First-principles data

At the r2SCAN+rVV10 level, a film of fcc Pb(111) on L-Mg2NF(001) (remark: this method failed a lab check: work of separation) shows a work of separation of 0.665 J/m².